First-principles data

compound	case	theory	remark	result
amorphous In-Ga oxide (In:Ga = 1:2)	In atom (neighbours O at 2.10, 2.15, 2.15, 2.16 and 2.28 Å; nearest metal Ga at 3.01 Å; 2.02 Å from the defect) at an O vacancy (charge +1; the missing O was bonded to 2 In and 2 Ga; nearest metals Ga at 1.7 Å, In at 2.0 Å, In at 2.4 Å, Ga at 2.5 Å and Ga at 3.4 Å)	LAK on r2SCAN geometries	a learned potential made the glass; this form is never the stable one in HSE06	net s spin on the atom (in its PAW sphere) 0.038 electrons; net p spin on the atom (in its PAW sphere) 0.045 electrons; net d spin on the atom (in its PAW sphere) 0.016 electrons
Ga-Zn-O in the amorphous phase (Ga:Zn at. ratio 2:1)	O atom (neighbours Ga at 1.88 Å (which has 4 O), Ga at 1.93 Å (3 O), Zn at 2.10 Å (5 O), Zn at 2.19 Å (4 O); 2.89 Å from the defect) at an O vacancy holding one H (charge 0; as H on metal; the missing O was bonded to 2 Ga and 1 Zn; nearest metals Ga at 1.7 Å, Ga at 2.1 Å, Zn at 2.2 Å, Ga at 3.1 Å and Ga at 3.3 Å)	r2SCAN	a learned potential made the glass; it may ionize in a larger cell; this form is never the stable one in HSE06	net s spin on the atom (in its PAW sphere) 0.009 electrons; net p spin on the atom (in its PAW sphere) 0.053 electrons
non-crystalline In–Ga–Zn oxide with [In]:[Ga]:[Zn] = 1:2:1	In atom (neighbours O at 2.09, 2.11, 2.16, 2.18 and 2.27 Å; nearest metal Ga at 2.97 Å; 3.97 Å from the defect) at an O vacancy holding one H (charge 0; as H on metal; the missing O was bonded to 1 In, 1 Ga and 1 Zn; nearest metals In at 2.0 Å, Zn at 2.1 Å, Ga at 2.5 Å, Ga at 3.2 Å and Zn at 3.5 Å)	LAK on r2SCAN geometries	a learned potential made the glass; this form is never the stable one in HSE06	net s spin on the atom (in its PAW sphere) -0.002 electrons; net p spin on the atom (in its PAW sphere) -0.002 electrons; net d spin on the atom (in its PAW sphere) 0.000 electrons
amorphous Ga₂O₃ (a-Ga₂O₃)	Ga atom (neighbours O at 1.78, 1.80, 1.84 and 1.88 Å; nearest metal Ga at 3.01 Å; 2.28 Å from the defect) at an O vacancy (charge +1; the missing O was bonded to 3 Ga; nearest metals Ga at 1.5 Å, Ga at 1.8 Å, Ga at 2.3 Å, Ga at 3.2 Å and Ga at 3.3 Å)	LAK on r2SCAN geometries	a learned potential made the glass; this form is never the stable one in HSE06	net s spin on the atom (in its PAW sphere) -0.002 electrons; net p spin on the atom (in its PAW sphere) -0.005 electrons; net d spin on the atom (in its PAW sphere) 0.000 electrons
In-Ga-O in the amorphous phase (In:Ga at. ratio 2:1)	In atom (neighbours O at 2.11, 2.13, 2.13 and 2.19 Å; nearest metal In at 3.25 Å; 2.06 Å from the defect) with the most spin in its sphere at an O vacancy (charge +1; the missing O was bonded to 4 In; nearest metals In at 2.1 Å, In at 2.1 Å, In at 2.4 Å, In at 2.4 Å and Ga at 3.8 Å)	HSE06 on r2SCAN geometries	a learned potential made the glass; it may ionize in a larger cell	net s spin on the atom (in its PAW sphere) 0.066 electrons; net p spin on the atom (in its PAW sphere) 0.043 electrons; net d spin on the atom (in its PAW sphere) 0.010 electrons
a-InGaZnO₄ cooled at a rate of 3 × 10¹² K/s	H atom (neighbours Zn at 1.70 Å (which has 4 O), In at 1.82 Å (4 O); nearest O at 2.44 and 2.82 Å) at an O vacancy holding one H (charge 0; as H on metal; the missing O was bonded to 2 In, 1 Ga and 1 Zn; nearest metals In at 1.6 Å, Ga at 2.3 Å, Zn at 2.3 Å, In at 2.4 Å and Ga at 3.4 Å)	HSE06 on r2SCAN geometries	a learned potential made the glass; it may ionize in a larger cell; this form is never the stable one in HSE06	net s spin on the atom (in its PAW sphere) 0.024 electrons
non-crystalline In–Ga–Zn oxide with [In]:[Ga]:[Zn] = 2:1:1	In atom (neighbours O at 2.09, 2.16, 2.17, 2.17, 2.19 and 2.59 Å; nearest metal Ga at 3.00 Å; 4.67 Å from the defect) at an O vacancy (charge +1; the missing O was bonded to 1 In, 1 Ga and 1 Zn; nearest metals Ga at 1.8 Å, In at 2.3 Å, Zn at 2.6 Å, Ga at 3.4 Å and Zn at 3.5 Å)	r2SCAN	a learned potential made the glass; it may ionize in a larger cell; this form is never the stable one in HSE06	net s spin on the atom (in its PAW sphere) 0.003 electrons; net p spin on the atom (in its PAW sphere) 0.001 electrons; net d spin on the atom (in its PAW sphere) 0.000 electrons
In-Zn-O in the amorphous phase (In:Zn at. ratio 1:3)	In atom (neighbours O at 2.12, 2.12, 2.16, 2.25, 2.36 and 2.41 Å; nearest metal In at 3.33 Å; 2.87 Å from the defect) at interstitial H (charge 0; as H on metal; nearest metals Zn at 1.7 Å, Zn at 1.8 Å, Zn at 2.8 Å, Zn at 2.9 Å and In at 2.9 Å)	LAK on r2SCAN geometries	a learned potential made the glass; the structure isn't a minimum in HSE06; this form is never the stable one in HSE06	net s spin on the atom (in its PAW sphere) -0.001 electrons; net p spin on the atom (in its PAW sphere) -0.002 electrons; net d spin on the atom (in its PAW sphere) 0.000 electrons